Simulation summary

We ran HSE06 on MgInSnSb in P4mm (+1.5% uniaxial strain along [001], other dimensions held) (remark: doubtful) and found that its DOS within ~0.2 eV of EF is 0.402 states/eV per atom and its Fermi-surface average of vF is 9.480 10⁵ m/s.
We ran M06 on Ge1 Hf1 Mg2 O6 in #146 (R3 order with 23% unlike pairs) and found that its calculated energy band gap is 6.3 eV.
We ran HSE06 on Mo1 Pd1 in #166 and found that its calculated energy band gap is 0.0 eV.
We ran PBEsol on Al8 As1 N2 P4 Sb1 in #38 (-2.25% uniaxial strain along [001]) and found that its calculated energy band gap is 0.0 eV.
We ran r2SCAN on TaCu6Al5 in Cmmm (+2.4% biaxial strain in the (001) plane) and found that its cell volume per atom is 13 Å^3/atom.
When S3 Te1 Ti5 in #8 is calculated with PBEsol, the DOS within ~0.2 eV of EF is 0.728 states/eV per atom.
When CoBi2O6 in P-31m is calculated with LAK (remark: doubtful: it includes the strain energy of another functional's geometry), the heat of formation is -0.9 eV per atom.
We ran PET-OMAD-S (machine-learned potential) on As1 Rh6 Sn3 Sr1 in #187 (remark: without LO-TO splitting) and found that its ω_max(Γ) is 236 cm⁻¹.
We ran optPBE-vdW on Co3 Cu2 In3 in #189 and found that its DOS within ~0.2 eV of EF is 1.166 states/eV per atom, its electron spin polarization in an energy window around EF is -60.85 % and its maximum local spin moment is 1.192 μ_B.
When Al1 Ca2 Ga1 N2 in #119 is calculated with PBEsol (remark: doubtful), the DOS within ~0.4 eV of EF is 0.166 states/eV per atom.
When Zr3TiBi4 in P3m1 is calculated with r2SCAN, the heat of formation is -0.3 eV per atom.
When filled β-cristobalite-type CsTaN2 is calculated with optB88-vdW, the lowest optical-branch frequency at the BZ center (negative for an imaginary mode) is -124.8 cm⁻¹.
When Hf2MoSiC4 in P3m1 (P3m1 order with 40% unlike pairs) is calculated with PBEsol, the DOS within ~0.4 eV of EF is 0.301 states/eV per atom.
We ran WC on In2Al5Sb6As in R3m (remark: doubtful: the gap is so narrow that the bands may be crossed or inverted) and found that its calculated lowest direct band-gap energy E_dir is 0.042 eV.
We ran HSE06 on C1 Ge2 Mn2 Zr2 in #139 and found that its calculated energy band gap is 0.0 eV.
We ran r2SCAN+D3(BJ) on moly disulfide (MoS2) in #166 and found that its elastic tensor component C13 is 17.10 GPa, its elastic tensor component C33 is 63.87 GPa, its elastic tensor component C44 is 18.39 GPa and its VRH Poisson's ratio is 0.175.